Task: estimate the rev-vdW-DF2 result for the reaction Rh(CF3C(O)CC(CF3)O)(CO)2* → Rh(CO)2* + CF3C(O)CC(CF3)O* on Rh(111) (remark: this method missed its lab check; the barrier may be far too high, as the path may not begin at the reactant's lowest pose).
Answer: activation barrier from the adsorbed reactant 0.71 eV